An O atom (bonded to 2 In and 2 Zn; 3.33 Å from the defect) at an O vacancy holding one H (charge -1; as H on metal; the missing O was bonded to 5 Zn; nearest metals Zn at 1.8 Å, Zn at 1.9 Å, Zn at 2.1 Å, Zn at 2.2 Å and Zn at 2.3 Å) in amorphous In-Zn oxide (In:Zn = 1:2) was studied in HSE06 on r2SCAN geometries (remark: such values missed their lab check; a learned potential made the glass; it may ionize in a larger cell; metals trap two of the electrons, and in HSE06 such forms are almost never as stable as charge +1), where its ¹⁷O quadrupole coupling constant (C_Q) equals 0.92 MHz.
The ligand transfer O* + TaF5 → O-TaF4* + F*, which hands F to a top Zn atom (originally bonded to 3 O) on clean (10-10) facet of wurtzite-structure ZnO (A = 1.34 nm² per surface cell) was studied in RPBE//r2SCAN+rVV10 (remark: not checked against measurements), where its binding energy of the reactant on the surface before reaction (negative if bound) equals -1.20 eV, its reaction energy from the separated reactants to the product equals -0.53 eV and its energy of reaction at the most stable site found, referenced to the separated reactants equals -0.96 eV.
Within detailed balance with unit sticking on r2SCAN+rVV10//rev-vdW-DF2, Si/Ti-terminated Ti5Si3(0001) with adsorbed SiI3OCH(CH3)2 (remark: the same calculation in rev-vdW-DF2 missed its lab check on binding energies; run without spin, with rev-vdW-DF2's change with spin added; the program warned about an electronic state; an adsorbate has partly split) is found to have a log10(kd/s⁻¹) for desorption at 200 °C of -15.8, a log10(kd/s⁻¹) for desorption at 300 °C of -9.8 and a log10(kd/s⁻¹) for desorption at 400 °C of -5.6.
Within HSE06 hybrid DFT, interstitial O near the a-HfO2/a-InGa3Zn2O8 interface (a-HfO2, 4.1 Å from interface 2, bonding 2 Hf + 1 O (charge 0) / 5 Hf (charge -2), EF = Ev of a-InGa3Zn2O8, vs. the O2 molecule) (remark: one site in one model; its depth differs with its charge; not checked against measurements) is found to have a formation energy (q = -1) of 3.43 eV.
Within rev-vdW-DF2//r2SCAN+rVV10, the etch step (*O)3SiF + H2O(g) → (*O)2SiF(OH) + *OH (H2O breaking the Si-O back bond; biaxially strained by -2%) on SiO2(101) surface in the α-cristobalite phase with a silanol number of 4.9 OH/nm² (single silanols) (1.57 nm² slab model) (remark: not checked against measurements) is found to have an initial-state adsorption energy Ead (negative for binding) of -0.66 eV, a reaction energy from separated reactants to product of 0.00 eV and an energy of reaction from isolated reactants to product at the most favorable site sampled of -0.22 eV.
The La interstitial in bixbyite Y2O3 (lowest-energy state along the hop path) was studied in HSE06 hybrid DFT (remark: not checked against measurements), where its lowest principal value of the elastic dipole tensor for q = +3, EF = E_VBM (positive = expansive) equals 16.7 eV, its intermediate principal double-force moment of the defect (elastic dipole, positive = expansive), charge +3, Fermi level at the top of the valence band equals 17.0 eV and its maximum eigenvalue of the elastic dipole tensor Pij for q = +3 and EF = E_VBM (positive = expansive) equals 17.0 eV.
Within HISS, a complex of the F interstitial and a substitutional Sc impurity at the Ga site in GaN (μ_tot(q = 0) = 1 μB, μ_tot(q = -1) = 0 μB) (remark: one charge is never the lowest (negative U); one vibration describes it poorly; from an extrapolated curve; such values missed their lab check) is found to have a S (q = 0, from the q = -1 geometry) of 51.
The N interstitial in bixbyite In2O3 [Ia-3, No. 206] (charge +2, spin 1/2, about C1 symmetry, nucleus: In with 6 O at 2.10 to 2.27 Å, 2.85 Å from the atom with the most spin) was studied in r2SCAN on HSE06 geometries (remark: the isotropic part lacks core polarization), where its isotropic hyperfine coupling constant a_iso for ¹¹⁵In equals 81.2 MHz and its ¹¹⁵In anisotropic HF coupling A_aniso (A∥ = A_iso + 2A_aniso) equals 2.86 MHz.
Within harmonic transition-state theory on rev-vdW-DF2, SiHBr* scission to SiBr* + H* on Si-terminated ZrSi2 (021) (axis convention c < a < b) (remark: this method missed its lab check on barriers) is found to have a log10(kf/s⁻¹) at 200 °C of 10.6, a log10(kf/s⁻¹) at 300 °C of 11.0, a log10(kf/s⁻¹) at 400 °C of 11.3 and a base-10 logarithm of the per-site reverse rate constant in s⁻¹ at 300 °C and unit coverages of 5.4.
Se on As's site next to a vacancy of As in zinc-blende GaAs [F-43m] (in the lowest form on its migration path) was studied in r2SCAN meta-GGA (remark: the pair may not be bound; a rival form or path lies close; this method missed its lab check), where its Ω_rel for q = +2 with EF at the valence-band maximum equals -1.4 Å³ and its relaxation volume in charge state +2 with the Fermi level at the conduction band minimum equals 34.1 Å³.
Within PBEsol ΔSCF on r2SCAN+rVV10 geometries, a surface O atom (bonded to 3 Ru, and to W of the adsorbate; 0.1 Å above the adsorbate-free surface's top heavy atom) beside intact adsorbed WCl5 on 0.25 ML O(hcp)/Ru(0001)-(2×2) (adsorption density 0.99 nm⁻²) (remark: its lab check passed, but had no case like this) is found to have an O 1s BE (vs. EF, one-point calibration to experiment) of 531.41 eV.
Within r2SCAN with HSE06 band edges, a substitutional Be impurity at the Ga site in corundum-type Ga2O3 (chemical potentials referenced to the elemental phases) (remark: not checked against measurements) is found to have an energy of defect formation with the Fermi level at the gap centre of 0.47 eV and an energetically most favorable charge state, Fermi level halfway between VBM and CBM of -1 e.